Calculated properties

Task: estimate the r²SCAN result for Nb6AlSb(100) in #200.
Answer: surface energy 2.08 J/m²

Task: estimate the r2SCAN's bands fitted to HSE06's (with spin-orbit coupling) result for Li2CdO2 in #164.
Answer: band gap of the bands used, in HSE06 with spin-orbit coupling 3.63 eV